DFT results

| compound | case | method | remark | result |
|---|---|---|---|---|
| bare TiN(100) | one impact of a neutral 50 eV Ar atom, incident at 75° from the normal, on a line that passes 1.63 Å from N at the top and 1.45 Å from Ti 0.2 Å below the top, slab at 0 K, at the moment of the greatest force on the projectile | r2SCAN molecular dynamics | one trajectory, not a mean | instantaneous force on the projectile 10.0 eV/Å; instantaneous distance of the projectile from the nearest nitrogen atom 1.98 Å; projectile depth coordinate measured from the host's highest atom (positive into the solid) -1.86 Å; projectile kinetic energy 45.38 eV |
| H-terminated Si(111) with 5.2 H per nm² replaced by F | one impact of a neutral 25 eV Ar atom, θ = 0°, impact point 0.1 Å from the uppermost Si atom, impact parameter 0.10 Å to an H at +1.5 Å and 0.10 Å to an Si at 0 Å relative to the top, Ts = 0 K, at the instant of maximum projectile force | r2SCAN molecular dynamics | one trajectory, not a mean | instantaneous force on the projectile 17.7 eV/Å; instantaneous distance of the projectile from the nearest hydrogen atom 1.26 Å; projectile depth coordinate measured from the host's highest atom (positive into the solid) -2.21 Å; projectile kinetic energy 15.16 eV |